reaction MoOF4(g) + 19/9 CH3CH(CH3)OH(g) → Mo(s) + 2 CH3C(CH3)O(g) + 1/3 CO2(g) + 4/9 H2O(g) + 4 HF(g) by RPBE//rev-vdW-DF2 (remark: this method missed its lab check, putting depositions too far uphill) -> ΔEel for the reaction 2.83 eV, reaction free energy ΔG(T = 200 °C, pi = 1 bar for each gas) -0.01 eV, reaction free energy ΔG(T = 300 °C, pi = 1 bar for each gas) -0.54 eV, reaction free energy ΔG(T = 400 °C, pi = 1 bar for each gas) -1.08 eV
reaction Ru(C2H5)Cp(CO)2(g) + 7 O2(g) → Ru(s) + 7 CO2(g) + 2 CO(g) + 5 H2(g) by r2SCAN+rVV10//rev-vdW-DF2 (remark: this method missed its lab check, putting depositions too far uphill) -> ΔEel for the reaction -24.90 eV, reaction free energy ΔG(T = 200 °C, pi = 1 bar for each gas) -29.11 eV, reaction free energy ΔG(T = 300 °C, pi = 1 bar for each gas) -29.82 eV, reaction free energy ΔG(T = 400 °C, pi = 1 bar for each gas) -30.54 eV